Relaxed structures from a DFT study of P on S's site at the S core of the 30° Shockley partial in ZnS (F-43m)

They can include metastable forms and reference structures, such as a clean host or a free molecule. Learned potentials proposed many of the starting structures, and made any amorphous part.

The defect in the dipole's cell (PS287Zn288, net moment 1 μB), relaxed in r2SCAN:
576
Lattice="20.4859 -18.6917 0.9476 19.2474 18.6917 -1.1336 0 0 15.2456" pbc="T T T"
Zn 12.668 9.674 -0.467
Zn 25.903 9.77 -0.524
S 12.693 12.034 -0.465
S 25.895 12.077 -0.487
S 21.552 5.834 -0.366
Zn 17.108 6.579 -0.369
Zn 23.731 6.64 -0.424
S 17.1 8.921 -0.403
S 23.712 8.958 -0.443
Zn 19.302 9.708 -0.396
S 19.317 12.044 -0.378
Zn 14.912 12.793 -0.391
Zn 21.522 12.843 -0.404
Zn 21.61 3.508 -0.28
S 21.557 15.175 -0.34
Zn 17.183 15.931 -0.302
S 24.03 -0.4 -0.073
Zn 19.603 0.387 -0.081
Zn 26.156 0.443 -0.105
S 17.44 -0.395 -0.048
Zn 13.008 0.341 -0.028
S 22.015 -3.5 0.098
Zn 17.562 -2.728 0.107
Zn 24.202 -2.738 0.116
S 15.404 -3.501 0.2
S 28.754 -3.444 0.218
Zn 15.42 -5.817 0.27
Zn 28.738 -5.83 0.303
S 13.26 -6.653 0.402
Zn 30.993 -2.781 0.538
Zn 11.056 -2.725 0.457
Zn 8.865 -5.828 0.57
S 35.445 -3.551 0.625
S 8.811 -3.532 0.606
Zn 4.525 -2.712 0.742
S 31.182 -0.404 0.807
S 37.778 -0.419 0.759
Zn 9.091 0.367 0.801
Zn 35.611 0.377 0.802
S 4.611 -0.374 0.857
Zn 2.441 0.408 0.916
S 35.748 2.704 0.984
Zn 4.827 3.522 1.076
Zn 31.471 3.603 1.114
S 9.308 2.708 1.163
S 31.447 5.894 1.185
Zn 7.111 6.614 1.219
Zn 29.258 0.628 1.315
S 29.256 2.871 1.347
Zn 11.567 3.391 1.42
S 11.555 5.773 1.394
Zn 27.018 6.688 1.356
S 13.776 8.904 1.447
S 27.004 8.985 1.37
Zn 24.821 12.874 1.431
S 18.24 5.825 1.545
S 24.849 5.856 1.479
Zn 13.765 6.544 1.485
Zn 20.431 6.61 1.538
S 20.414 8.941 1.509
Zn 15.985 9.678 1.5
Zn 22.609 9.742 1.469
S 16.01 12.026 1.515
S 22.615 12.067 1.494
Zn 18.221 12.812 1.532
S 16.117 2.719 1.597
S 22.735 2.719 1.635
Zn 18.301 3.489 1.629
Zn 24.884 3.544 1.555
S 18.267 15.152 1.596
Zn 20.482 15.957 1.575
S 20.737 -0.399 1.833
S 27.329 -0.384 1.829
Zn 16.294 0.384 1.842
Zn 22.896 0.396 1.815
S 14.142 -0.384 1.901
S 23.084 -15.946 2.017
S 18.697 -3.505 2.019
S 25.363 -3.485 2.039
Zn 20.873 -2.731 1.991
Zn 18.708 -15.176 2.058
S 18.763 -12.847 2.13
S 25.371 -12.824 2.104
Zn 20.968 -12.052 2.099
S 20.987 -9.718 2.123
Zn 23.189 -8.941 2.122
S 23.188 -6.599 2.092
Zn 18.735 -5.832 2.1
Zn 25.389 -5.839 2.125
Zn 27.569 -2.752 2.086
Zn 14.195 -2.749 2.107
Zn 14.411 -12.037 2.218
S 27.618 -9.72 2.177
Zn 16.579 -8.929 2.176
S 16.553 -6.615 2.166
S 29.851 -6.608 2.226
S 14.391 -9.735 2.264
Zn 29.837 -8.98 2.271
Zn 12.136 -5.755 2.315
P 12.078 -3.5 2.325
Zn 9.964 -8.931 2.398
Zn 32.077 -5.888 2.384
S 32.115 -3.524 2.446
S 9.94 -6.646 2.451
Zn 34.356 -2.778 2.533
S 5.593 -3.495 2.635
Zn 7.83 -2.724 2.555
S 7.925 -0.381 2.678
S 34.486 -0.43 2.696
Zn 32.357 0.424 2.735
Zn 38.89 0.389 2.67
S 1.331 -0.394 2.81
Zn 5.761 0.407 2.755
Zn 34.699 3.519 2.899
S 5.929 2.75 2.979
S 32.484 2.731 3.002
Zn 8.177 3.492 3.046
S 8.21 5.847 3.132
Zn 30.35 6.682 3.106
S 10.454 8.926 3.244
Zn 28.118 3.641 3.265
S 28.141 5.924 3.25
Zn 10.445 6.556 3.285
Zn 12.669 9.676 3.345
Zn 25.904 9.773 3.284
S 12.693 12.035 3.347
S 25.897 12.081 3.329
S 12.732 2.665 3.371
S 14.9 5.794 3.403
S 21.552 5.835 3.446
Zn 17.1 6.572 3.443
Zn 23.731 6.641 3.387
S 17.098 8.916 3.409
S 23.713 8.96 3.37
Zn 19.3 9.705 3.415
S 19.317 12.042 3.434
Zn 14.913 12.793 3.42
Zn 21.522 12.843 3.406
S 19.439 2.715 3.548
S 26.008 2.746 3.466
Zn 14.934 3.439 3.476
Zn 21.61 3.508 3.532
S 21.559 15.176 3.471
Zn 17.184 15.931 3.507
S 17.45 -0.401 3.747
S 24.03 -0.4 3.736
Zn 19.608 0.386 3.722
Zn 26.156 0.443 3.706
Zn 12.942 0.318 3.765
Zn 21.997 -15.168 3.928
S 22.015 -3.501 3.907
Zn 17.568 -2.733 3.924
Zn 24.203 -2.739 3.926
S 19.783 -15.968 3.956
S 22.061 -12.831 3.999
Zn 17.681 -12.052 4.042
Zn 24.275 -12.052 4.01
S 24.302 -9.706 4.03
Zn 19.878 -8.941 4.029
S 19.865 -6.611 4.005
S 26.525 -6.586 4.041
Zn 22.056 -5.838 3.991
S 15.417 -3.516 4.012
S 28.754 -3.444 4.029
S 15.48 -12.857 4.11
S 17.683 -9.73 4.073
Zn 26.514 -8.945 4.076
Zn 15.423 -5.825 4.074
Zn 28.738 -5.83 4.115
Zn 13.287 -8.944 4.18
S 13.257 -6.656 4.197
Zn 11.065 -2.732 4.22
S 11.079 -9.715 4.288
Zn 30.993 -2.78 4.349
Zn 8.866 -5.826 4.358
S 35.445 -3.55 4.436
S 8.834 -3.526 4.467
Zn 4.526 -2.71 4.552
S 31.182 -0.404 4.618
S 37.778 -0.418 4.565
Zn 9.018 0.397 4.624
Zn 35.611 0.378 4.612
S 11.063 -0.499 4.705
S 4.622 -0.371 4.653
Zn 2.449 0.407 4.717
S 35.748 2.704 4.794
Zn 4.828 3.52 4.886
Zn 31.47 3.601 4.925
S 9.274 2.732 4.969
S 31.447 5.891 4.996
Zn 7.109 6.615 5.035
Zn 29.257 0.627 5.126
S 29.255 2.87 5.158
Zn 11.543 3.369 5.229
S 11.55 5.76 5.207
Zn 27.021 6.694 5.166
S 27.012 8.994 5.18
Zn 24.813 12.87 5.241
S 24.853 5.86 5.29
Zn 13.759 6.537 5.296
Zn 20.426 6.605 5.349
S 13.774 8.898 5.258
S 20.41 8.937 5.32
Zn 15.982 9.674 5.311
Zn 22.605 9.738 5.28
S 16.008 12.023 5.326
S 22.61 12.063 5.307
Zn 18.219 12.811 5.343
S 16.11 2.695 5.405
S 22.738 2.72 5.445
Zn 18.292 3.48 5.438
Zn 24.886 3.547 5.366
S 18.235 5.817 5.356
S 18.264 15.151 5.406
Zn 20.478 15.958 5.384
S 20.743 -0.399 5.641
S 27.328 -0.384 5.641
Zn 22.9 0.397 5.624
S 14.208 -0.435 5.712
Zn 16.341 0.36 5.654
S 23.085 -15.947 5.828
S 18.708 -3.51 5.834
Zn 20.881 -2.731 5.804
Zn 18.709 -15.176 5.868
S 18.763 -12.847 5.94
S 25.371 -12.826 5.915
Zn 20.969 -12.052 5.908
S 20.987 -9.718 5.933
Zn 23.189 -8.942 5.933
S 23.187 -6.599 5.903
Zn 18.742 -5.837 5.909
Zn 25.389 -5.84 5.936
S 25.362 -3.486 5.851
Zn 14.27 -2.756 5.905
Zn 27.568 -2.752 5.897
Zn 14.413 -12.047 6.026
S 27.617 -9.719 5.991
Zn 16.584 -8.939 5.985
S 16.56 -6.625 5.972
S 29.85 -6.608 6.038
S 14.395 -9.746 6.07
Zn 29.836 -8.98 6.084
Zn 12.173 -5.874 6.114
Zn 9.973 -8.928 6.204
Zn 32.076 -5.888 6.196
S 12.126 -3.589 6.169
S 9.955 -6.629 6.258
S 32.114 -3.524 6.257
Zn 34.355 -2.778 6.343
Zn 7.794 -2.706 6.37
S 5.575 -3.5 6.454
S 7.85 -0.373 6.514
S 34.486 -0.43 6.506
Zn 32.357 0.424 6.546
Zn 38.889 0.389 6.477
S 1.33 -0.393 6.612
Zn 5.703 0.415 6.587
Zn 34.699 3.518 6.71
S 32.483 2.731 6.814
S 5.914 2.754 6.799
Zn 8.165 3.489 6.87
Zn 30.35 6.679 6.916
S 8.207 5.843 6.951
Zn 28.119 3.642 7.076
S 28.141 5.925 7.061
Zn 10.443 6.549 7.096
S 10.453 8.921 7.055
Zn 25.902 9.765 7.096
S 25.894 12.075 7.138
S 12.732 2.643 7.179
S 14.897 5.784 7.213
Zn 23.731 6.639 7.198
S 17.095 8.911 7.221
S 23.712 8.958 7.18
Zn 12.667 9.673 7.156
Zn 19.296 9.702 7.227
S 12.691 12.032 7.158
S 19.312 12.039 7.246
Zn 14.911 12.792 7.23
Zn 21.516 12.84 7.219
S 26.009 2.747 7.277
Zn 14.936 3.429 7.284
Zn 21.611 3.508 7.341
S 21.552 5.834 7.256
Zn 17.097 6.567 7.254
S 21.545 15.172 7.284
Zn 17.18 15.931 7.316
S 19.44 2.713 7.357
S 24.03 -0.4 7.548
Zn 12.991 0.31 7.539
Zn 19.63 0.385 7.538
Zn 26.156 0.443 7.518
S 17.477 -0.41 7.567
Zn 21.996 -15.167 7.737
S 22.017 -3.501 7.722
Zn 17.572 -2.739 7.728
Zn 24.204 -2.738 7.739
S 19.781 -15.968 7.767
S 22.06 -12.83 7.81
Zn 24.275 -12.053 7.821
S 24.301 -9.707 7.841
Zn 19.88 -8.942 7.841
S 19.866 -6.612 7.818
Zn 22.058 -5.839 7.803
S 15.41 -3.535 7.818
S 28.754 -3.444 7.841
S 15.481 -12.858 7.923
Zn 17.682 -12.055 7.854
S 17.684 -9.732 7.886
Zn 26.513 -8.946 7.89
S 26.525 -6.586 7.853
Zn 15.45 -5.85 7.885
Zn 28.737 -5.83 7.927
Zn 13.295 -8.973 7.986
S 13.278 -6.677 8.009
S 11.079 -9.715 8.098
Zn 11.049 -2.826 8.074
Zn 8.859 -5.851 8.176
S 35.442 -3.552 8.246
Zn 30.993 -2.78 8.161
S 8.831 -3.546 8.261
S 11.028 -0.561 8.325
Zn 4.506 -2.711 8.367
S 31.182 -0.404 8.43
S 37.776 -0.418 8.374
Zn 8.961 0.38 8.447
Zn 35.609 0.377 8.422
S 4.582 -0.374 8.476
Zn 2.418 0.411 8.533
S 35.747 2.704 8.606
Zn 4.819 3.525 8.706
Zn 31.471 3.602 8.736
S 9.287 2.705 8.78
S 31.447 5.893 8.807
Zn 29.258 0.628 8.938
Zn 7.108 6.611 8.855
S 29.255 2.871 8.97
Zn 11.559 3.359 9.046
S 11.551 5.749 9.017
Zn 27.021 6.691 8.978
S 27.011 8.991 8.992
S 24.852 5.859 9.101
Zn 13.759 6.533 9.106
S 13.772 8.895 9.068
S 20.41 8.936 9.131
Zn 15.98 9.672 9.122
Zn 22.605 9.736 9.091
S 16.005 12.02 9.137
S 22.608 12.062 9.117
Zn 24.811 12.867 9.054
S 16.114 2.695 9.215
Zn 18.297 3.48 9.248
Zn 24.885 3.546 9.178
S 18.236 5.817 9.166
Zn 20.427 6.605 9.16
Zn 18.215 12.809 9.154
S 18.256 15.149 9.217
Zn 20.467 15.957 9.196
S 22.737 2.72 9.256
Zn 22.904 0.397 9.439
S 14.212 -0.434 9.499
S 20.747 -0.4 9.461
S 27.329 -0.383 9.453
Zn 16.348 0.362 9.453
S 23.076 -15.944 9.643
S 18.701 -3.511 9.644
Zn 20.877 -2.732 9.615
Zn 18.707 -15.175 9.679
S 25.368 -12.823 9.729
Zn 20.968 -12.052 9.719
S 20.986 -9.717 9.745
Zn 23.189 -8.941 9.744
S 23.187 -6.598 9.715
Zn 18.747 -5.838 9.724
Zn 25.388 -5.839 9.748
S 25.363 -3.485 9.663
Zn 14.29 -2.752 9.721
Zn 27.569 -2.751 9.709
S 18.763 -12.847 9.752
Zn 14.414 -12.048 9.84
S 27.617 -9.722 9.805
Zn 16.587 -8.943 9.8
S 16.564 -6.626 9.792
S 29.85 -6.61 9.849
S 14.396 -9.745 9.887
Zn 29.835 -8.982 9.896
Zn 12.18 -5.926 9.93
S 12.161 -3.641 9.939
Zn 9.972 -8.938 10.02
Zn 32.076 -5.889 10.007
S 9.954 -6.638 10.07
S 32.114 -3.525 10.069
Zn 34.356 -2.778 10.155
Zn 7.789 -2.704 10.181
S 5.574 -3.504 10.257
S 7.821 -0.379 10.33
S 34.488 -0.43 10.318
Zn 38.876 0.391 10.291
S 1.313 -0.394 10.428
Zn 5.683 0.415 10.396
Zn 32.358 0.424 10.358
Zn 34.699 3.518 10.522
S 32.484 2.731 10.625
S 5.917 2.752 10.61
Zn 8.178 3.463 10.688
Zn 30.35 6.68 10.73
S 8.21 5.825 10.763
Zn 28.119 3.642 10.889
S 28.142 5.926 10.873
Zn 10.443 6.544 10.906
S 10.452 8.917 10.865
Zn 25.904 9.766 10.91
S 25.896 12.075 10.948
S 12.757 2.655 10.998
S 14.903 5.795 11.024
Zn 23.732 6.639 11.01
S 17.096 8.915 11.031
S 23.713 8.958 10.991
Zn 12.667 9.672 10.966
Zn 19.298 9.703 11.038
S 12.691 12.031 10.969
Zn 14.911 12.791 11.042
Zn 21.515 12.839 11.03
S 26.009 2.747 11.089
Zn 14.953 3.446 11.097
S 21.552 5.834 11.068
Zn 17.104 6.573 11.065
S 19.311 12.039 11.056
S 21.54 15.171 11.091
Zn 17.18 15.931 11.132
S 19.44 2.714 11.169
Zn 21.611 3.508 11.153
Zn 26.157 0.444 11.331
S 17.464 -0.405 11.38
S 24.03 -0.399 11.363
Zn 13.075 0.332 11.381
Zn 19.621 0.386 11.352
S 22.016 -3.5 11.532
Zn 17.572 -2.734 11.544
S 10.997 -0.574 11.483
S 19.776 -15.967 11.579
Zn 21.989 -15.165 11.552
S 22.058 -12.828 11.622
Zn 24.271 -12.05 11.634
S 19.866 -6.611 11.633
Zn 22.058 -5.838 11.616
S 15.408 -3.526 11.633
Zn 24.203 -2.737 11.55
S 15.481 -12.858 11.736
Zn 17.682 -12.053 11.667
S 17.684 -9.73 11.702
S 24.3 -9.705 11.653
Zn 19.88 -8.942 11.654
Zn 26.513 -8.945 11.702
S 26.525 -6.586 11.665
Zn 15.448 -5.843 11.704
Zn 28.737 -5.83 11.738
S 28.754 -3.444 11.652
Zn 13.296 -8.969 11.808
S 13.278 -6.673 11.833
Zn 11.057 -2.82 11.84
S 11.08 -9.714 11.913
Zn 8.86 -5.847 11.996
Zn 30.993 -2.781 11.972
S 35.442 -3.552 12.059
S 8.836 -3.542 12.06
Zn 4.5 -2.712 12.171
S 31.183 -0.404 12.241
S 37.776 -0.419 12.192
Zn 35.609 0.377 12.237
S 4.567 -0.376 12.283
Zn 9.054 0.347 12.279
Zn 2.408 0.413 12.344
S 35.746 2.704 12.419
Zn 4.82 3.526 12.514
Zn 31.471 3.602 12.548
S 9.314 2.686 12.596
S 31.447 5.892 12.619
Zn 29.259 0.628 12.749
Zn 7.11 6.608 12.661
S 29.256 2.871 12.781
S 11.556 5.758 12.827
Zn 27.022 6.695 12.791
S 27.013 8.995 12.805
Zn 11.576 3.37 12.865
S 24.853 5.86 12.913
Zn 13.763 6.541 12.918
S 13.774 8.901 12.879
S 20.411 8.937 12.942
Zn 15.983 9.676 12.934
Zn 22.606 9.737 12.903
S 16.008 12.024 12.948
S 22.608 12.061 12.927
Zn 24.812 12.866 12.867
S 16.116 2.704 13.028
Zn 24.885 3.547 12.99
S 18.239 5.82 12.978
Zn 20.429 6.606 12.971
Zn 18.219 12.811 12.966
S 18.263 15.151 13.031
Zn 20.477 15.958 13.011
S 22.736 2.721 13.068
Zn 18.3 3.483 13.061
S 14.181 -0.416 13.323
S 20.738 -0.397 13.275
S 27.33 -0.384 13.264
Zn 16.327 0.369 13.268
Zn 22.897 0.398 13.252
Zn 20.877 -2.729 13.427
S 23.075 -15.943 13.452
Zn 18.706 -15.175 13.493
S 25.368 -12.822 13.539
Zn 20.967 -12.051 13.533
S 23.187 -6.598 13.527
Zn 18.741 -5.833 13.538
S 18.702 -3.505 13.456
S 25.362 -3.485 13.474
Zn 27.569 -2.751 13.521
Zn 14.27 -2.746 13.541
S 18.762 -12.846 13.566
S 20.986 -9.717 13.558
S 27.618 -9.725 13.613
Zn 16.584 -8.933 13.614
Zn 23.189 -8.941 13.557
S 16.559 -6.617 13.61
Zn 25.388 -5.839 13.559
Zn 14.414 -12.045 13.653
S 14.397 -9.744 13.703
Zn 29.836 -8.982 13.705
S 29.85 -6.61 13.66
S 12.13 -3.584 13.719
Zn 9.975 -8.925 13.836
Zn 12.174 -5.871 13.754
Zn 32.076 -5.889 13.818
S 9.957 -6.626 13.885
S 32.114 -3.525 13.88
Zn 34.356 -2.778 13.968
Zn 7.778 -2.704 13.982
S 5.564 -3.506 14.057
S 7.82 -0.38 14.111
S 34.486 -0.43 14.131
Zn 38.885 0.389 14.108
Zn 5.688 0.417 14.185
Zn 32.358 0.424 14.17
S 1.325 -0.394 14.251
Zn 34.699 3.52 14.335
S 32.484 2.731 14.437
S 5.922 2.754 14.414
Zn 8.186 3.461 14.488
Zn 30.35 6.684 14.54
S 8.213 5.825 14.569
Zn 28.119 3.642 14.699
S 28.142 5.925 14.684
Zn 10.444 6.55 14.714
S 10.453 8.922 14.676
S 12.762 2.678 14.813
S 14.908 5.806 14.835
S 26.009 2.747 14.9
Zn 14.954 3.457 14.911
S 19.439 2.716 14.983
S 10.941 -0.526 15.125
S 19.779 -15.968 15.391
Zn 21.993 -15.166 15.364
S 22.06 -12.829 15.434
Zn 24.273 -12.051 15.446
S 19.865 -6.61 15.444
Zn 22.056 -5.838 15.427
S 15.48 -12.856 15.549
Zn 17.681 -12.051 15.479
S 17.683 -9.728 15.512
S 24.301 -9.706 15.464
Zn 19.878 -8.94 15.466
Zn 26.513 -8.945 15.51
S 26.525 -6.586 15.475
Zn 13.289 -8.941 15.615
S 11.08 -9.713 15.724
